First-principles data

According to r2SCAN+rVV10, a 4-atom Ir cluster on bare TiC(100) (lowest flat-lying form) has a shortest Ir-Ir distance in the cluster of 2.48 angstrom, a shortest bond length to surface C of 1.91 angstrom, a net Bader charge of the cluster of -0.75 e, a net Hirshfeld spin moment of the cluster of 2.4 μB and an adhesion energy from a single-point free-cluster reference at the supported geometry (positive if bound) of 11.49 eV.
At the transition-state theory on rev-vdW-DF2//r2SCAN+rVV10 level, bis(2,4-dimethylpentadienyl)ruthenium adsorbed on non-crystalline SiO2 with 4.1 surface OH groups per square nanometer (1.45 nm² supercell) (remark: not checked against measurements; one patch of a glass that a learned potential made; the slab has a lower form) shows an Arrhenius activation energy of molecular desorption at 250 °C of 1.01 eV, a log10 of the first-order rate constant for molecular desorption in s⁻¹ at 150 °C of 5.9, a log10 of the first-order rate constant for molecular desorption in s⁻¹ at 250 °C of 8.2, a log10 of the first-order rate constant for molecular desorption in s⁻¹ at 350 °C of 9.8 and a log10 of the first-order rate constant for molecular desorption in s⁻¹ at 450 °C of 10.9.